Calculated properties

Crystal	Space group	Method	Remark	Energy of formation [eV per atom]
ScHf3Ta2	P-62m	MS2	doubtful: it includes the strain energy of another functional's geometry	0.16
Ga2Al4P3As3	P-4m2	SOGGA	-	-0.37
Hg5S3Se2	R3m	HSE06	doubtful: it includes the strain energy of another functional's geometry	-0.27
Pd2InGa	P4/mmm	RPA@r2SCAN	-	-0.61
HfZrRh6	P4/mmm	BEEF-vdW	-	-0.73
RuPtAgAl3	Amm2	PET-MAD-S 1.6 (machine-learned potential)	-	-0.49
PbLaNaSeTe2	Cmcm	HSE06	-	-1.12
Sr4Te2Br3Cl	Cm	rVV10	-	-2.20
MgY3S	Pm-3m	r²SCAN	-	-0.88
NaBaBO3	C2/m	r²SCAN	-	-2.74
Ga2SSe2	Cm	optB88-vdW	doubtful: it includes the strain energy of another functional's geometry	-0.64
Mg2HfZrN4	P2/m	MS-PBEl	-	-1.38